α-quartz SiO2(0001) surface with 9.7 geminal silanols/nm², band of the antisymmetric Hf-Cl stretch of Cl bonded to Hf (2 modes per cell) at the reacting site after the step O-H* + HfCl4 → O-HfCl3* + HCl, in-plane cell area of 1.4 nm² by DFT (PBEsol) (remark: not checked against measurements; the product may have lower forms; less sure, as it couples to atoms that were held) => per-cell infrared absorption intensity for light polarized normal to the surface 19 km/mol
bare ruthenium (0001) substrate, band of the antisymmetric deformation of CH3 bonded to N (the lower in wavenumber of 2 such; 2 modes per cell) at the reacting site after the step SiMe3* → SiMe2* + Me* (earlier: SiMe3(NMe2) dissociates at its bond to NMe2), in-plane cell area of 1.0 nm² by DFT (PBEsol) (remark: not checked against measurements; the product may have lower forms) => per-cell infrared absorption intensity for light polarized normal to the surface 0.3 km/mol
a-InGaZnO4 with 6.9 surface OH sites per nm², band of the Hf-O stretch of OH bonded to Hf and In (one mode per cell) at the reacting site before the step O-HfCl3* + H2O → O-HfCl2(OH)* + HCl (earlier: HfCl4 binds at O-H and loses Cl as HCl), in-plane cell area of 1.2 nm² by DFT (PBEsol) (remark: not checked against measurements; one small patch, and a learned potential made the glass; other bonds also changed, which the equation doesn't show) => per-cell infrared absorption intensity for light polarized normal to the surface 6.7 km/mol
β-Si3N4(0001) with 6.0 NH2 and 6.0 NH per nm², band of the Si-N stretch of NH2 bonded to Si (mixed with the motion of the slab's own bonds; the higher in wavenumber of 2 such; 2 modes per cell) at the reacting site after the step N-HfCl(NH2)2* + NH3 → N-Hf(NH2)3* + HCl (earlier: HfCl4 binds at N-H and loses Cl as HCl, then NH3 replaces the grafted group's Cl with NH2, releasing HCl (twice)), 1.5 nm² cell by r2SCAN+rVV10 (remark: not checked against measurements; the product may have lower forms; less sure, as it couples to atoms that were held) => per-cell infrared absorption intensity for light polarized normal to the surface 74 km/mol